DFT results

Within r2SCAN+rVV10, Zn/W co-doped tetragonal Hf$_{0.5}$Zr$_{0.5}$O$_{2}$ (P42/nmc) with 6.25% Zn and 6.25% W on the cation sites (zero pressure, one Hf$_{14}$Zr$_{14}$Zn$_{2}$W$_{2}$O$_{64}$ SQS) is found to have a cell volume normalized per cation site of 33.45 Å^3.

lanthanum-doped ZrO$_{2}$ in the polar Pca2_1 phase, La on 6.25% of cation sites with compensating V_O on 1.56% of O sites (Zr$_{30}$La$_{2}$O$_{63}$ SQS (one configuration), (001) film strained biaxially by 0%, collective polarization reversal, o-t-o path) was studied in r2SCAN+rVV10, where its V$_{TS}$ per cation equals 34.62 Å^3 and its calculated band gap E$_{g}$ (at the transition state) equals 3.92 eV.

Within r2SCAN+rVV10, layered hexagonal AlN (layers constrained to be planar) co-doped with 4.17% Zn on the cation sublattice and 4.17% O on the anion sublattice (zero pressure, one Al$_{46}$Zn$_{2}$N$_{46}$O$_{2}$ SQS) is found to have a cell volume normalized per cation site of 19.51 Å^3 and an axial ratio of 1.261.

Within r2SCAN+rVV10, Cd-substituted ZnS in the layered hexagonal phase, kept flat, with Cd at 16.7% cation-site occupancy (zero pressure, one Zn$_{40}$Cd$_{8}$S$_{48}$ SQS) is found to have a cell volume normalized per cation site of 40.47 Å^3 and an axial ratio of 1.453.

Within r2SCAN+rVV10, zinc blende GaN with Ca on 8.33% of the cation sites and Nb on 4.17% of the cation sites (stress-free, one quasi-random Ga42Ca4Nb2N48 cell) is found to have a cell volume normalized per cation site of 23.80 Å^3.

Within r2SCAN+rVV10, polar orthorhombic (Pca21) Hf0.5Zr0.5O2 with Ca on 6.25% of the cation sites and compensating vacancies on 3.12% of the O sites (clamped to the polar phase's (111) plane at -2% biaxial strain, in its own lowest orientation, one quasi-random Hf15Zr15Ca2O62 cell) is found to have a cell volume normalized per cation site of 33.12 Å^3 and an average in-plane stress (positive = tensile, negative = compressive) of -7.6 GPa.

wurtzite-structure GaN containing 16.7 at.% beryllium and 16.7 at.% zirconium relative to total cations (zero stress, single Ga$_{32}$Be$_{8}$Zr$_{8}$N$_{48}$ SQS, lowest-energy unconstrained switching path found, 48 f.u. reversed) was studied in r2SCAN+rVV10, where its V$_{TS}$ per cation equals 22.98 Å^3, its c/a (TS) equals 1.588 and its calculated band gap E$_{g}$ (at the transition state) equals 2.29 eV.